DFT results

formula	space group	functional	result
ordered Sn₀.₂₅Si₀.₂₅Ge₀.₅	P4̄m2	DFT (r2SCAN)	ω_max(Γ) of the simulation cell 378.7 1/cm; mixing energy relative to SiGe and SnGe in the F4̄3m structure 49.48 meV atom⁻¹
Au₂In₂Te₃Se	P1	DFT (r2SCAN)	ω_max(Γ) of the simulation cell 193.7 1/cm; mixing energy relative to AuInTe₂ and AuInSe₂ in the P1 structure 14.94 meV atom⁻¹